Formula & Space group & System & Method & Cell volume per atom [Å³ per atom] \\
\hline
TaWTi6C8 & P2/m & -1.5% uniaxial strain along [010] & GFN1-xTB (tight binding) & 9.4 \\
GeSiO$_4$ & P321, no. 150 & (0001) in-plane biaxial strain of -2% & rigid-ion Morse (force field) & 17.6 \\